DFT results

Within PBEsol, IrPtSi(110) [F-43m] (slab thickness = 11.9 Å) is found to have a surface energy of 2.31 J/m².
V₄Mo₅ [C2/m] was studied in MACE-MPA-0 (machine-learned potential), where its volume equals 14.8 Å³ per atom.
Within HSE06, Al substituting for Sn in Ti2NbSn [Fm-3m] (1 in 8) is found to have a substitution energy of 0.20 eV.
Cu₂HfS₃(010) [P2₁/m] (slab thickness = 7.3 Å) was studied in optB88-vdW, where its theoretical smallest direct gap equals 1.348 eV.